Simulation summary

crystal, symmetry, case, theory, remark, result, experiment
Sr2NiCuP2(11-20) surface, P-6m2, 4.0 Å film, DFT (PBEsol), -, surface energy 1.1 J/m², -
Au15AgIn4, P4/mmm, "Sn(In) center (site 2 of 2), 1 in 8", DFT (PBEsol), -, lattice constant a 4.170 Å; lattice constant c 20.42 Å; mean distance from the doped site to its 12 nearest neighbours 2.953 Å; change in volume per atom 0.318 %, -
VRh6Al, P4/mmm, -, DFT (r2SCAN), -, lattice constant a 5.362 Å; lattice constant c 3.765 Å, -
ordered Rb2Se0.5Te0.5, R-3m, -, PET-MAD-S 1.6 (machine-learned potential), -, volume 47 Å³ per atom, -
ordered Ga0.2Al0.8P0.4Sb0.5As0.1, C2, -, MACE-MPA-0 (machine-learned potential), -, volume 25 Å³ per atom, -
TiFe2Rh(110) surface, F-43m, 8.3 Å film, DFT (PBEsol), doubtful, density of states within about 0.2 eV of the Fermi level 0.761 states/eV per atom; spin polarisation near the Fermi level -38.22 %; largest spin moment on one atom 2.882 μB, -
silver monofluoride, P6_3/mmc, -, hybrid DFT (HSE06), doubtful: it includes the strain energy of another functional's geometry, formation energy -1.0 eV per atom, "AgF (NaCl type, Fm-3m): formation enthalpy -48.5 kcal/mol (298 K)"
Heusler TiNi2Ga, Fm-3m, "(110) surface, 6.2 Å film", DFT (PBEsol), -, surface energy 1.9 J/m², -